First-principles data

| Formula | Symmetry | Case | Theory | Remark | Result | lab value |
|---|---|---|---|---|---|---|
| Cu6In2SnSb | Pmm2 | - | r²SCAN | - | density 8.260 g/cm3; average nearest-neighbor distance 2.550 angstrom; a-axis lattice constant 4.341 angstrom; b lattice parameter 5.245 angstrom; unit-cell edge length c 7.517 angstrom; avg. NN distance at the Cu site (11 neighbors) 2.767 angstrom | - |
| ordered Ba₁.₅Sr₀.₅NiSbO₆ | P4̄m2, No. 115 | - | r²SCAN | - | density 6.894 g/cm3; average nearest-neighbor distance 2.145 angstrom; a-axis lattice constant 5.640 angstrom; unit-cell edge length c 7.970 angstrom; avg. NN distance at the Sb site (6 neighbors) 2.007 angstrom | - |
| Y₃TiSn₂N₂ | P3m1, No. 156 | - | r²SCAN | - | density 6.332 g/cm3; average nearest-neighbor distance 2.525 angstrom; a-axis lattice constant 3.430 angstrom; unit-cell edge length c 14.93 angstrom; avg. NN distance at the Y site (3 neighbors) 2.394 angstrom | - |
| Au₂CoGeS₄ | Pmn2₁, No. 31 | - | r²SCAN | not the ground state | density 6.399 g/cm3; average nearest-neighbor distance 2.271 angstrom; a-axis lattice constant 7.462 angstrom; b lattice parameter 7.032 angstrom; unit-cell edge length c 6.466 angstrom; avg. NN distance at the Co site (4 neighbors) 2.323 angstrom | - |
| NbIrAgAl | P4₂/mmc, No. 131 | - | r²SCAN | - | density 10.95 g/cm3; average nearest-neighbor distance 2.754 angstrom; a-axis lattice constant 4.670 angstrom; unit-cell edge length c 5.842 angstrom; avg. NN distance at the Ag site (14 neighbors) 2.934 angstrom | - |
| Sb₄S₃ | R3̄m, No. 166 | - | r2SCAN+rVV10 | - | density 5.230 g/cm3; average nearest-neighbor distance 2.768 angstrom; a-axis lattice constant 4.022 angstrom; mean radius of the first coordination shell around the antimony site 2.812 angstrom | - |
| Hf₇Ga₂O₆ | C2/m, No. 12 | - | r²SCAN | - | density 11.64 g/cm3; average nearest-neighbor distance 2.221 angstrom; a-axis lattice constant 18.17 angstrom; b lattice parameter 3.182 angstrom; unit-cell edge length c 7.615 angstrom; lattice angle β of the conventional cell 105.9 deg | - |
| ScAuAl | P6̄2c, No. 190 | biaxially strained by +0.8% in the (101̄0) plane | GGA-PBEsol | - | density 8.146 g/cm3; average nearest-neighbor distance 2.706 angstrom; relative change in the (101̄0) interplanar spacing -0.706 % | - |
| C5H3Br2N | Fmm2 | - | r2SCAN+D3(BJ) | - | density 2.485 g/cm3; average nearest-neighbor distance 1.297 angstrom; a-axis lattice constant 6.557 angstrom; b lattice parameter 15.89 angstrom; unit-cell edge length c 6.076 angstrom; mean radius of the first coordination shell around the bromine site 1.910 angstrom | - |
| PbMgSnS3 | P3m1 | - | GGA-PBEsol | - | density 5.521 g/cm3; average nearest-neighbor distance 2.768 angstrom; a-axis lattice constant 3.964 angstrom; unit-cell edge length c 9.868 angstrom; avg. NN distance at the Mg site (6 neighbors) 2.670 angstrom | - |
| Co₁₀CuPd | Cm, No. 8 | - | GGA-PBEsol | - | density 9.713 g/cm3; average nearest-neighbor distance 2.433 angstrom; a-axis lattice constant 4.954 angstrom; b lattice parameter 8.046 angstrom; unit-cell edge length c 6.630 angstrom; lattice angle β of the conventional cell 100.8 deg | - |
| HfTi2Si3 | P-1 | - | r²SCAN | - | density 6.390 g/cm3; average nearest-neighbor distance 2.485 angstrom; a-axis lattice constant 5.115 angstrom; b lattice parameter 6.247 angstrom; unit-cell edge length c 6.260 angstrom | - |
| La₃Mg₄Y | P4/mmm, No. 123 | - | GGA-PBEsol | - | density 4.319 g/cm3; average nearest-neighbor distance 3.334 angstrom; a-axis lattice constant 3.862 angstrom; unit-cell edge length c 15.54 angstrom; avg. NN distance at the La site (14 neighbors) 3.596 angstrom | - |
| K2CdSnCl6 | R3 | - | r²SCAN | - | density 2.929 g/cm3; average nearest-neighbor distance 2.753 angstrom; a-axis lattice constant 7.470 angstrom; unit-cell edge length c 18.37 angstrom; avg. NN distance at the Cl site (4 neighbors) 2.974 angstrom | - |
| CdScPdNi | F4̄3m, No. 216 | - | GGA-PBEsol | - | density 8.431 g/cm3; average nearest-neighbor distance 2.742 angstrom; a-axis lattice constant 6.333 angstrom; avg. NN distance at the Cd site (8 neighbors) 2.742 angstrom | - |
| HfZrVN₂ | Cm, No. 8 | - | r²SCAN | - | density 9.139 g/cm3; average nearest-neighbor distance 2.076 angstrom; a-axis lattice constant 9.973 angstrom; b lattice parameter 4.603 angstrom; unit-cell edge length c 6.121 angstrom; lattice angle β of the conventional cell 115.6 deg | - |
| ScHf₃C₂Te₂ | P3̄m1, No. 164 | P3̄m1 site ordering, fraction of unlike pairs = 17% | r²SCAN | - | density 10.10 g/cm3; average nearest-neighbor distance 2.483 angstrom; a-axis lattice constant 3.524 angstrom; unit-cell edge length c 26.29 angstrom | - |
| MgMn₃SSe₃ | P3m1, No. 156 | - | GGA-PBEsol | - | density 3.928 g/cm3; average nearest-neighbor distance 2.478 angstrom; a-axis lattice constant 4.116 angstrom; unit-cell edge length c 13.20 angstrom; avg. NN distance at the Mn site (4 neighbors) 2.492 angstrom | - |
| V₂NbSe₄Te₂ | P6̄m2, No. 187 | - | rev-vdW-DF2 | - | density 6.233 g/cm3; average nearest-neighbor distance 2.609 angstrom; a-axis lattice constant 3.399 angstrom; unit-cell edge length c 20.39 angstrom; avg. NN distance at the Nb site (6 neighbors) 2.799 angstrom | - |
| ScBiGa₂O₆ | P3̄, No. 147 | - | r²SCAN | - | density 6.731 g/cm3; average nearest-neighbor distance 1.997 angstrom; a-axis lattice constant 5.930 angstrom; unit-cell edge length c 11.89 angstrom; mean radius of the first coordination shell around the bismuth site 2.402 angstrom | - |
| ZnSiN₂ | R3̄m, No. 166 | - | r²SCAN | - | density 3.980 g/cm3; average nearest-neighbor distance 1.748 angstrom; a-axis lattice constant 3.307 angstrom; unit-cell edge length c 16.05 angstrom; avg. NN distance at the Si site (2 neighbors) 1.601 angstrom | - |
| Nb₄Au₃ | P6/mmm, No. 191 | - | r²SCAN | - | density 12.80 g/cm3; average nearest-neighbor distance 2.663 angstrom; a-axis lattice constant 5.314 angstrom; unit-cell edge length c 5.106 angstrom; avg. NN distance at the Au site (4 neighbors) 2.657 angstrom | - |
| WAl₂OF₅ | I4mm, No. 107 | - | r²SCAN | - | density 3.691 g/cm3; average nearest-neighbor distance 2.063 angstrom; a-axis lattice constant 5.784 angstrom; unit-cell edge length c 9.382 angstrom; avg. NN distance at the Al site (12 neighbors) 3.054 angstrom | - |
| RuSi | Pmmn, No. 59 | - | r²SCAN | - | density 8.133 g/cm3; average nearest-neighbor distance 2.399 angstrom; a-axis lattice constant 3.083 angstrom; b lattice parameter 3.092 angstrom; unit-cell edge length c 5.533 angstrom; avg. NN distance at the Ru site (10 neighbors) 2.719 angstrom | RuSi (cubic, T^4, P213): density 8.3 g/cm³ |